At the DFT (r2SCAN) level, monoclinic Fe₂Nb₂Sc₂SiGe₃ [Cm] (-0.75% equibiaxial strain in (100)) shows a volume of 15.7 Å³/atom. According to MACE-MPA-0 (machine-learned potential), Ta3Ru4Cu [Pmmm] has a volume of 15.2 Å³/atom. At the PET-MAD-S 1.6 (machine-learned potential) level, tetragonal Hg₂Mg₃S₅ [I-4m2] shows a volume of 24.0 Å³/atom. According to PET-OMat-S (machine-learned potential), Ti4Ru5Al [P4/mmm] has a volume of 14.4 Å³/atom.